{"compound": "Pb₂NbTiO₆", "space_group": "R3m", "method": "DFT-r2SCAN", "formation energy [eV/atom]": -2.41}
{"compound": "YRu₃Si₂", "space_group": "P6/mmm", "method": "DFT-PBE", "remark": "doubtful: it includes the strain energy of another functional's geometry", "formation energy [eV/atom]": -0.62}
{"compound": "CdMg5S6", "space_group": "Cmm2", "method": "PET-OMat-S (machine-learned potential)", "remark": "doubtful: it includes the strain energy of another functional's geometry", "formation energy [eV/atom]": -0.97}
{"compound": "Nb₃W₃Al₂", "space_group": "Pmm2", "method": "DFT-PBEsol", "formation energy [eV/atom]": -0.14}